compound & system & method & remark & result \\
\hline
SiH₂CH₂CHCH₂* → SiHCH₂CHCH₂* + H* on the Ni/Si-terminated NiSi(010) surface (lattice parameters b < a < c) & - & harmonic transition-state theory on rev-vdW-DF2 & this method missed its lab check on barriers & log10(kf/s⁻¹) at 200 °C 11.3; log10(kf/s⁻¹) at 300 °C 11.7; log10(kf/s⁻¹) at 400 °C 11.9; log10 of the reverse rate coefficient in s⁻¹ per surface site at 300 °C, for unit coverages of the reacting species 9.6 \\
bond-breaking step that turns adsorbed SiClF into adsorbed SiF plus chlorine adatom on Co/Si-terminated CoSi₂(110) & - & harmonic transition-state theory on optB88-vdW//rev-vdW-DF2 & the same calculation in rev-vdW-DF2 missed its lab check on barriers & log10(kf/s⁻¹) at 200 °C 7.7; log10(kf/s⁻¹) at 300 °C 8.6; log10(kf/s⁻¹) at 400 °C 9.2; log10 of the reverse rate coefficient in s⁻¹ per surface site at 300 °C, for unit coverages of the reacting species 6.7 \\
reaction Mo((CH3)3CN)2Cl2* → Mo(CH3C(CH2)(CH3)N)((CH3)3CN)Cl2* + H* on Mo(110) precovered with 9.1 CO per nm² & supercell area of 1.75 nm² & harmonic transition-state theory on r2SCAN+rVV10//rev-vdW-DF2 & the same calculation in rev-vdW-DF2 missed its lab check on clean surfaces' barriers; the surface itself rearranges; the layer rearranges into a higher form than its reference, and a lower one may exist; it may split as it lands; a ligand has nearly left the adsorbed molecule; may be too fast, as any rise to the separated fragments isn't counted & log10(kf/s⁻¹) at 200 °C 4.9; log10(kf/s⁻¹) at 300 °C 6.3; log10(kf/s⁻¹) at 400 °C 7.4 \\
the reaction SiH3Cl* → SiH2Cl* + H* on Sc/Si-terminated ScSi(010) (axes c < a < b) & - & harmonic transition-state theory on optB88-vdW//rev-vdW-DF2 & the same calculation in rev-vdW-DF2 missed its lab check on barriers; a lower path, on which other bonds change too, may exist; it probably has a faster way to split; only an estimate, as no saddle converged & log10(kf/s⁻¹) at 200 °C 8.9; log10(kf/s⁻¹) at 300 °C 9.6; log10(kf/s⁻¹) at 400 °C 10.0; log10 of the reverse rate coefficient in s⁻¹ per surface site at 300 °C, for unit coverages of the reacting species 2.9; log10 of the fraction of gas-phase collisions with the surface that lead to reaction at 300 °C 0.0 \\
BHOC(CF₃)(CHC(CF₃)(O))(a) → BOC(CF₃)(CHC(CF₃)(O))(a) + H(a) on rhodium(100) & - & harmonic transition-state theory on optB88-vdW//rev-vdW-DF2 & the same calculation in rev-vdW-DF2 missed its lab check on barriers & log10(kf/s⁻¹) at 200 °C 10.6; log10(kf/s⁻¹) at 300 °C 11.1; log10(kf/s⁻¹) at 400 °C 11.4; log10 of the reverse rate coefficient in s⁻¹ per surface site at 300 °C, for unit coverages of the reacting species 4.1 \\
reaction tmeda* → CH3N(CH2)CH2CH2N(CH3)CH3* + H* on Al-terminated Ni2Al3(10-11) & tmeda: tetramethylethylenediamine & harmonic transition-state theory on optB88-vdW//rev-vdW-DF2 & the same calculation in rev-vdW-DF2 missed its lab check on barriers & log10(kf/s⁻¹) at 200 °C 0.9; log10(kf/s⁻¹) at 300 °C 3.0; log10(kf/s⁻¹) at 400 °C 4.5; log10 of the reverse rate coefficient in s⁻¹ per surface site at 300 °C, for unit coverages of the reacting species -3.4; log10 of the fraction of gas-phase collisions with the surface that lead to reaction at 300 °C -2.0 \\
cyclo[C(CH₂O)CHCHCHCH]_ads → cyclo[C(CH₂)CHCHCHCH]_ads + O_ads at the platinum (111) surface & - & harmonic transition-state theory on rev-vdW-DF2 & this method missed its lab check on barriers & log10(kf/s⁻¹) at 200 °C 4.3; log10(kf/s⁻¹) at 300 °C 5.9; log10(kf/s⁻¹) at 400 °C 7.0; log10 of the reverse rate coefficient in s⁻¹ per surface site at 300 °C, for unit coverages of the reacting species 1.5 \\
the reaction Ru(dmpd)2* → Ru(CH3C(CH)CHC(CH2)CH3)(dmpd)* + H* on Ru(0001) precovered with 5.0 O per nm² & 1.59 nm² cell, dmpd: 2,4-dimethylpentadienyl & harmonic transition-state theory on rev-vdW-DF2 & this method missed its lab check on clean surfaces' barriers; may be too fast, as any rise to the separated fragments isn't counted & log10(kf/s⁻¹) at 200 °C 11.8; log10(kf/s⁻¹) at 300 °C 12.1; log10(kf/s⁻¹) at 400 °C 12.3 \\
decomposition of adsorbed cyclic CH₂CH₂CH₂CH₂CH₂CH₂CHCH into adsorbed cyclic CH₂CH₂CH₂CHCH₂CH₂CHCH plus adsorbed H on θ-CuAl₂(101) with Al/Cu termination & - & harmonic transition-state theory on RPBE//rev-vdW-DF2 & the reactant is unbound in this method, so this means little & log10(kf/s⁻¹) at 200 °C -5.7; log10(kf/s⁻¹) at 300 °C -2.5; log10(kf/s⁻¹) at 400 °C -0.2 \\
reaction Al(CH3CH(CH2)CH3)2F* → Al(CH3CH(CH2)CH3)F* + CH3CH(CH2)CH3* on Al-terminated D023-ZrAl3(110) & - & harmonic transition-state theory on RPBE//rev-vdW-DF2 & - & log10(kf/s⁻¹) at 200 °C 12.5; log10(kf/s⁻¹) at 300 °C 12.5; log10(kf/s⁻¹) at 400 °C 12.5; log10 of the reverse rate coefficient in s⁻¹ per surface site at 300 °C, for unit coverages of the reacting species 8.6; log10 of the fraction of gas-phase collisions with the surface that lead to reaction at 300 °C -3.2 \\
Al(CH₃)₃Cl* dissociation to Al(CH₃)₂Cl* + CH₃* on NiAl(100)-Al & - & harmonic transition-state theory on rev-vdW-DF2 & this method missed its lab check on barriers; a bond is so stretched that an adsorbate may be little more than its pieces & log10(kf/s⁻¹) at 200 °C 11.6; log10(kf/s⁻¹) at 300 °C 11.7; log10(kf/s⁻¹) at 400 °C 11.7 \\
reaction Mo((CH3)3CN)2(N(CH3)2)* → Mo((CH3)3CN)(N(CH3)2)* + (CH3)3CN* on Mo/Si-terminated tetragonal MoSi2(110) & - & harmonic transition-state theory on RPBE//rev-vdW-DF2 & the saddle has no imaginary mode on a rigid slab & log10(kf/s⁻¹) at 200 °C 1.0; log10(kf/s⁻¹) at 300 °C 3.0; log10(kf/s⁻¹) at 400 °C 4.5; log10 of the reverse rate coefficient in s⁻¹ per surface site at 300 °C, for unit coverages of the reacting species -4.7 \\
I elimination from adsorbed SiFI₂ to adsorbed SiFI on Si-terminated ZrSi₂(021) (lattice axes c < a < b) & - & harmonic transition-state theory on RPBE//rev-vdW-DF2 & - & log10(kf/s⁻¹) at 200 °C 10.7; log10(kf/s⁻¹) at 300 °C 11.1; log10(kf/s⁻¹) at 400 °C 11.3; log10 of the reverse rate coefficient in s⁻¹ per surface site at 300 °C, for unit coverages of the reacting species 2.3 \\
the reaction WCl5* + H* → WCl4* + HCl* on Si-terminated tetragonal WSi2(112) precovered with 7.2 H per nm² & 1.24 nm² cell & harmonic transition-state theory on optB88-vdW//rev-vdW-DF2 & the same calculation in rev-vdW-DF2 missed its lab check on clean surfaces' barriers; the layer rearranges into a higher form than its reference, and a lower one may exist; the barrier may be too low, as DFT didn't follow the whole path; DFT didn't follow the whole path; may be too fast, as any rise to the separated fragments isn't counted & log₁₀(k1/s⁻¹), forward step, per site with θ = 1 for each adsorbed reactant, T = 200 °C -1.0; log₁₀(k1/s⁻¹), forward step, per site with θ = 1 for each adsorbed reactant, T = 300 °C 1.5; log₁₀(k1/s⁻¹), forward step, per site with θ = 1 for each adsorbed reactant, T = 400 °C 3.2 \\
transformation of surface-bound Ta(CH₃O)₅(NH₂) into surface-bound Ta(CH₃OH)(CH₃O)₄(NH) on the nitrogen-terminated (10-11) face of epsilon-TaN & - & harmonic transition-state theory on RPBE//rev-vdW-DF2 & the barrier may be far too high, as the path may not begin at the reactant's lowest pose; only an estimate, as no saddle converged & log10(kf/s⁻¹) at 200 °C 10.2; log10(kf/s⁻¹) at 300 °C 11.0; log10(kf/s⁻¹) at 400 °C 11.6; decadic logarithm of the backward rate coefficient in s⁻¹ at 300 °C 9.2 \\
reaction Ru(acac)2(CO)2* → Ru(acac)2(CO)* + CO* on Al/Ru-terminated RuAl(110) & acac: acetylacetonate & harmonic transition-state theory on RPBE//rev-vdW-DF2 & the reactant is unbound in this method, so this means little & log10(kf/s⁻¹) at 200 °C 11.9; log10(kf/s⁻¹) at 300 °C 12.3; log10(kf/s⁻¹) at 400 °C 12.5 \\